DFT results

r2SCAN predicts that a neutral vacant Ge site (VGe) (site 1 of 2) in La8Ge5Bi in I-4 (28-atom cell) has a mean radial shift ⟨Δr⟩ of the defect's first neighbours (negative if inward) of 0.067 angstrom and a largest atomic shift in the host crystal of 0.133 angstrom.
r2SCAN gives a neutral Se-on-Ag antisite defect (SeAg) in AgZnGaSe3 in Cm (36-atom cell) a mean radial shift ⟨Δr⟩ of the defect's first neighbours (negative if inward) of 0.164 angstrom and a largest atomic shift in the host crystal of 0.445 angstrom.
r2SCAN gives a neutral vacant Ti site (VTi) (7-fold site) in Ti2Ru3Sb2 in R3m (28-atom cell) a mean radial shift ⟨Δr⟩ of the defect's first neighbours (negative if inward) of 0.020 angstrom and a largest atomic shift in the host crystal of 0.077 angstrom.
r2SCAN gives a neutral vacant Pb site (VPb) (site 2 of 2) in LiFePb2O6 in R3 (40-atom cell) a mean radial shift ⟨Δr⟩ of the defect's first neighbours (negative if inward) of 0.120 angstrom and a largest atomic shift in the host crystal of 0.223 angstrom.
r2SCAN gives a neutral vacant Ca site (VCa) in CaLa2Se4 in P2/m (28-atom cell) a mean radial shift ⟨Δr⟩ of the defect's first neighbours (negative if inward) of 0.173 angstrom and a largest atomic shift in the host crystal of 0.305 angstrom.
r2SCAN predicts that a neutral Rh vacancy (4-fold site) in Ba2Rh3IrSn4 in P-4m2 (30-atom cell) has a mean radial shift ⟨Δr⟩ of the defect's first neighbours (negative if inward) of -0.156 angstrom and a largest atomic shift in the host crystal of 0.197 angstrom.
r2SCAN predicts that a neutral Sb-on-Al antisite defect (SbAl) (next to 1 As and 3 P) in Al4PAsSb2 in R3m (32-atom cell) has a mean radial shift ⟨Δr⟩ of the defect's first neighbours (negative if inward) of 0.199 angstrom and a largest atomic shift in the host crystal of 0.285 angstrom.
r2SCAN predicts that a neutral Te-on-Hg antisite defect (TeHg) (site 5 of 5) in CdHg5STe5 in Cm (36-atom cell) has a mean radial shift ⟨Δr⟩ of the defect's first neighbours (negative if inward) of 0.142 angstrom and a largest atomic shift in the host crystal of 0.309 angstrom.
r2SCAN gives a neutral Al vacancy (next to 6 Al and 6 W) in TiWAlC in P-6m2 (32-atom cell) a mean radial shift ⟨Δr⟩ of the defect's first neighbours (negative if inward) of -0.011 angstrom and a largest atomic shift in the host crystal of 0.045 angstrom.
r2SCAN gives a neutral K vacancy (site 1 of 2) in K2TiWN4 in I-4 (40-atom cell) a mean radial shift ⟨Δr⟩ of the defect's first neighbours (negative if inward) of 0.057 angstrom and a largest atomic shift in the host crystal of 0.502 angstrom.
r2SCAN gives a neutral Al vacancy (site 2 of 2) in BeAl2Te4 in I-4 (35-atom cell) a mean radial shift ⟨Δr⟩ of the defect's first neighbours (negative if inward) of -0.427 angstrom and a largest atomic shift in the host crystal of 0.618 angstrom.
r2SCAN predicts that a neutral Mg-on-La antisite defect (MgLa) (12-fold site) in MgLa3Ag4 in P4/mmm (32-atom cell) has a mean radial shift ⟨Δr⟩ of the defect's first neighbours (negative if inward) of -0.163 angstrom and a largest atomic shift in the host crystal of 0.249 angstrom.
r2SCAN predicts that a neutral vacant Mo site (VMo) (next to 6 Al and 8 Mo) in Mo4Al3 in I4/mmm (35-atom cell) has a mean radial shift ⟨Δr⟩ of the defect's first neighbours (negative if inward) of -0.038 angstrom and a largest atomic shift in the host crystal of 0.132 angstrom.
r2SCAN predicts that a neutral vacant Te site (VTe) (site 2 of 2) in Sr4Te3 in R-3m (28-atom cell) has a mean radial shift ⟨Δr⟩ of the defect's first neighbours (negative if inward) of -0.069 angstrom and a largest atomic shift in the host crystal of 0.101 angstrom.
r2SCAN predicts that a neutral vacant Se site (VSe) (site 1 of 2) in Cd2SSe in P3m1 (32-atom cell) has a mean radial shift ⟨Δr⟩ of the defect's first neighbours (negative if inward) of -0.244 angstrom and a largest atomic shift in the host crystal of 0.565 angstrom.
r2SCAN predicts that a neutral vacant Li site (VLi) in LiTiIrSi in F-43m (64-atom cell) has a mean radial shift ⟨Δr⟩ of the defect's first neighbours (negative if inward) of -0.063 angstrom and a largest atomic shift in the host crystal of 0.094 angstrom.